r2SCAN+SOC gives the Sc5GaTe4(110) surface in I4/m, #87 (12.9 Å thick layer) a work function of 3.31 eV.

DFT (PBEsol) predicts that a substitutional silver impurity at the iridium site in Ir2ZnAl in P4/mmm, #123 (1 out of 16) has a density of electronic states g(E) within roughly 0.4 eV on either side of the Fermi level of 0.261 states/eV per atom.